DFT results

MnFeSe2 [P-4m2], -1.2% biaxial strain in the (001) plane / rev-vdW-DF2 / V/N 17.8 Å³/atom